Computed values

Calculations on AuCuCa [C2/m] with r²SCAN yield a reflectance at 450 nm of 53 %, a reflectance at 550 nm of 63 %, a reflectance at 633 nm of 59 % and a reflectance at 650 nm of 58 %.
Calculations on PdNi₂Mo [Pmmm] with r²SCAN yield a reflectance at 450 nm of 68 %, a reflectance at 550 nm of 66 %, a reflectance at 633 nm of 63 % and a reflectance at 650 nm of 63 %.